V2Sn (#139), at a pressure of 6 GPa by GGA-PBEsol → lowest optical phonon at the zone centre (negative if imaginary) 193.2 cm⁻¹
Ti3Mo2 (R-3m), +2% biaxial strain in the (0001) plane, other dimensions held by r²SCAN → lowest optical phonon at the zone centre (negative if imaginary) 144.7 cm⁻¹
Na2MgHgF6 (#146), +0.5% strain applied along the [1-100] axis by r²SCAN → lowest optical phonon at the zone centre (negative if imaginary) 104.4 cm⁻¹, mean electronic relative permittivity 2.213, long-wavelength refractive index (mean over directions) 1.488
H3OCl (#160) by rVV10 → lowest optical phonon at the zone centre (negative if imaginary) 184.6 cm⁻¹
Ag2UO4 (#139) by r²SCAN+D3(BJ) → lowest optical phonon at the zone centre (negative if imaginary) 43.33 cm⁻¹, mean electronic relative permittivity 5.491, long-wavelength refractive index (mean over directions) 2.343
CsI (#194) by DFT-LDA → lowest optical phonon at the zone centre (negative if imaginary) 46.85 cm⁻¹
AlZn3 (#166), ε_biax = +1.5% in the (0001) plane by PET-OMat-S (machine-learned potential) → lowest optical phonon at the zone centre (negative if imaginary) 91.66 cm⁻¹
tetragonal BaWO4 by r²SCAN → lowest optical phonon at the zone centre (negative if imaginary) 62.16 cm⁻¹, mean electronic relative permittivity 3.267, long-wavelength refractive index (mean over directions) 1.808, birefringence (extraordinary less ordinary index) -0.001; vs observed: refractive index = 1.84 (tetragonal, at 1064 nm)
ZrIr2Ga (#139) by MACE-MPA-0 (machine-learned potential) → lowest optical phonon at the zone centre (negative if imaginary) 86.48 cm⁻¹
In3Ga2P3Sb2 (#160) by PET-OMat-S+D3(BJ) (machine-learned potential) → lowest optical phonon at the zone centre (negative if imaginary) 18.48 cm⁻¹
Ag2CaSnS4 (#121) by PET-MAD-S 1.6 (machine-learned potential) → lowest optical phonon at the zone centre (negative if imaginary) 24.71 cm⁻¹
HgBe3S3Se (#160), +1% strain applied along the [11-20] axis by GGA-PBEsol → lowest optical phonon at the zone centre (negative if imaginary) 36.12 cm⁻¹